First-principles data

Task: estimate the DFT-r2SCAN result for interstitial O in amorphous InGaZnO4 (cooling rate of 270 × 10¹² K/s) (at a site where it rests at charge 0 as a peroxide ion, with O bonded to Ga at 1.84 Å, Zn at 2.01 Å, and O bonded to In at 2.13 Å) (remark: a learned potential made the glass; not checked against measurements, and a related check on crystals missed; a single hole may be bound too weakly; one site in one model; a lower form of another sort isn't counted; the holes would rather be in the valence band).
Answer: transition level ε(1-/2-) measured down from the CBM 1.27 eV and transition level ε(1-/2-) measured from the VBM -0.03 eV

Q: What does DD-PBE0 give for interstitial O in amorphous In-Ga-Zn oxide (In:Ga:Zn = 1:4:1) (at a site where it rests at charge 0 as a peroxide ion, with O bonded to Ga at 1.92 Å, Ga at 1.95 Å, and O bonded to Ga at 2.03 Å, Zn at 2.06 Å) (remark: a learned potential made the glass; not checked against measurements, and a related check on crystals missed; a single hole may be bound too weakly; one site in one model; includes a lasting rearrangement of the glass)?
A: The transition level ε(0/1-) measured down from the CBM is 1.28 eV, the transition level ε(1-/2-) measured down from the CBM is 2.09 eV and the transition level ε(1-/2-) measured from the VBM is 2.07 eV.

Q: What does DD-PBE0 give for V_O defect in amorphous In-W oxide, In/W = 14/1 (avg. over sites) (remark: a learned potential made the glass; not checked against measurements; single trapped electrons weren't searched, and may be lower in hybrids; some of its traps are shallow in r2SCAN, and may ionise in a larger cell; leaves out sites that trap nothing; at some sites another trap is over 1 eV lower)?
A: The transition level ε(2+/0) measured down from the CBM is -0.35 eV, the (+2/0) charge transition level below the conduction band minimum, after any downhill hop in each charge state is -0.47 eV and the E_CBM − E(+2/0) with both charge states at the same site is 0.04 eV.

Q: What does DD-PBE0 give for F on O's site in amorphous In-Ga oxide (In:Ga = 1:5) (mean over sites) (remark: a learned potential made the glass; not checked against measurements; some of its traps are shallow in r2SCAN, and may ionise in a larger cell)?
A: The transition level ε(1+/1-) measured down from the CBM is 0.02 eV.

Q: What does HISS give for the N dopant at the O site of amorphous Ga-Zn-O with cation ratio Ga:Zn = 2:1 (O site coordinated by two Ga (1.94, 2.13 Å) and two Zn (1.97, 1.98 Å) in the pristine host) (remark: a learned potential made the glass; not checked against measurements, and a related check on crystals missed; a single hole may be bound too weakly; one site in one model; includes a lasting rearrangement of the glass)?
A: The transition level ε(1+/0) measured down from the CBM is 1.80 eV and the transition level ε(1+/0) measured from the VBM is 2.21 eV.

Task: estimate the HSE06 (relaxed in HSE06) result for interstitial H in amorphous In-W-Zn oxide (In:W:Zn = 3:1:2) (155-atom sample no. 3) (remark: a learned potential made the glass; not checked against measurements; the RPA puts such levels lower in energy).
Answer: position of the (+1/-1) defect level below the bottom of the conduction band (energetically most favourable site for each charge, hydride centres only at -1) -0.46 eV and depth of the thermodynamic transition level ε(+1/-1) below the CBM, using the most stable site for each charge -0.09 eV

Q: What does DFT-r2SCAN give for the N dopant at the O site of amorphous In-Zn-O with cation ratio In:Zn = 5:1 (in place of an O atom that had three In nearest neighbors at 2.04, 2.07 and 2.11 Å) (remark: a learned potential made the glass; not checked against measurements, and a related check on crystals missed; the RPA puts such levels lower in energy; one site in one model; includes a lasting rearrangement of the glass)?
A: The transition level ε(1+/1-) measured down from the CBM is -0.15 eV.

Task: estimate the DD-RSH-CAM result for the point defect Cl_{O} in ferroelectric LiNbO3 (remark: this method missed its lab check).
Answer: transition level ε(1+/0) measured down from the CBM 1.03 eV